Calculated properties

According to PET-OMat-S (machine-learned potential), the (11-20) surface of hexagonal Ni2SSe in P-6m2 (thickness t = 5.4 Å) has a surface energy of 0.40 J/m².
At the PBE level, the (11-20) surface of TiHfCN in R3m (6.3 Å film) shows a surface energy of 2.99 J/m².
According to PBE, the (11-20) surface of trigonal CaMg2Bi2 in P-3m1 (thickness t = 7.2 Å) has a surface energy of 0.54 J/m².
At the LDA level, the (010) surface of orthorhombic Na5LiC6 in Imm2 (thickness t = 6.1 Å) (remark: doubtful: it includes the strain energy of another functional's geometry) shows a surface energy of 0.47 J/m².
At the PBE level, the (11-20) surface of Li3InGa in R3m (9.0 Å film) (remark: doubtful: it includes the strain energy of another functional's geometry) shows a surface energy of 0.73 J/m².
According to PBE, the (11-20) surface of hexagonal RhCo in P-6m2 (thickness t = 8.0 Å) has a surface energy of 2.33 J/m².
According to MEAM (force field), the (001) surface of CrCo2 in I4/mmm (10.3 Å film) has a surface energy of 1.77 J/m².
According to PBEsol, the (11-20) surface of MnTiAsSb in P3m1 (3.7 Å film) (remark: doubtful: it includes the strain energy of another functional's geometry) has a surface energy of 0.98 J/m².
According to SevenNet-l3i5 (machine-learned potential), the (10-10) surface of rhombohedral TiNbRu4Al2 in R-3m (thickness t = 3.7 Å) has a surface energy of 2.49 J/m².
According to SevenNet-0 (machine-learned potential), the (110) surface of chalcopyrite beryllium silicon nitride (thickness t = 10.1 Å) has a surface energy of 2.24 J/m².
At the PET-OMat-S (machine-learned potential) level, the (100) surface of orthorhombic Co3Ag in Pmmn (thickness t = 6.2 Å) shows a surface energy of 1.55 J/m².
At the PET-OMAD-S (machine-learned potential) level, the (110) surface of Si2N2O in Cmc21 (4.7 Å film) shows a surface energy of 1.88 J/m².
At the MACE-MPA-0 (machine-learned potential) level, the (001) surface of orthorhombic TiB (titanium monoboride) in Pnma (thickness t = 9.1 Å) shows a surface energy of 3.04 J/m².
According to PBE, the (010) surface of orthorhombic Mg2SnS3 in Immm (thickness t = 13.7 Å) (remark: doubtful: it includes the strain energy of another functional's geometry) has a surface energy of 0.15 J/m².
According to rigid-ion Morse (force field), the (001) surface of monoclinic zirconium dioxide (thickness t = 5.3 Å) has a surface energy of 2.24 J/m². Experimentally, ZrO2 (monoclinic, P21/c) has a mean surface energy of 2.9 J/m² (surface enthalpy, hydrated surface, averaged over facets, calorimetry on nanoparticles).
At the revPBE level, the (001) surface of cubic nickel(II) oxide (thickness t = 12.6 Å) (remark: not the ground state; doubtful: it includes the strain energy of another functional's geometry) shows a surface energy of 0.45 J/m².